Simulation summary

With HSE06, we obtain for selenium incorporated on the arsenic sublattice paired with a gallium monovacancy (Se_As–V_Ga) in gallium arsenide (charge 0, spin 1, about Cs symmetry, nucleus: As with 4 Ga at 2.45 to 2.48 Å, 4.09 Å from the atom with the most spin, mean of 2 alike) (remark: the ground state is unsure) a ⁷⁵As NQCC of 16.4 MHz, a η_EFG of 0.44, a spin density integrated over the atom's Voronoi cell of 0.044 electrons, a PAW-sphere s spin population of the atom of 0.002 electrons and a net p-electron spin within the atom's projector augmented-wave sphere of 0.025 electrons.